- substitutional F at the O site in a-InGaZnO with In:Ga:Zn = 1:3:2, charge -1, as a fluoride ion, with two electrons trapped near it, with F bonded to Ga at 1.94 Å, Zn at 2.37 Å, Zn at 2.41 Å: r²SCAN (remark: a learned potential made the glass; in a larger cell the conduction band may take its electrons; the ion has left its site, so it's more like an interstitial near a neutral vacancy) maximum harmonic wavenumber ν̃_max of the defect atoms, host held fixed 380 cm⁻¹, Bader charge of that F -0.81 e
- F_O in a-InGaZnO₄, charge +1, as a fluoride ion, with F bonded to Ga at 2.16 Å, In at 2.23 Å, In at 2.33 Å: r²SCAN (remark: a learned potential made the glass) maximum harmonic wavenumber ν̃_max of the defect atoms, host held fixed 327 cm⁻¹, Bader charge of that F -0.80 e
- Cl interstitial in amorphous In-Zn-O (In:Zn = 1:3), charge -1, as a chloride ion, with Cl bonded to Zn at 2.40 Å, Zn at 2.40 Å, Zn at 2.41 Å, Zn at 2.61 Å: r²SCAN (remark: a learned potential made the glass) maximum harmonic wavenumber ν̃_max of the defect atoms, host held fixed 244 cm⁻¹, Bader charge of that Cl -0.67 e
- nitrogen incorporated in place of oxygen in an amorphous In-Zn-O network (In-to-Zn ratio of 1 to 1), charge -1, as a nitride ion, with N bonded to Zn at 1.88 Å, Zn at 1.99 Å, Zn at 2.01 Å, In at 2.17 Å: r²SCAN (remark: a learned potential made the glass) maximum harmonic wavenumber ν̃_max of the defect atoms, host held fixed 623 cm⁻¹, Bader charge of that N -1.53 e